Q: What does DFT-LDA give for tetragonal V3NbRu2 in P4/mmm, no. 123?
A: The average DOS within approximately ±0.2 eV of the Fermi level is 1.087 states/eV per atom.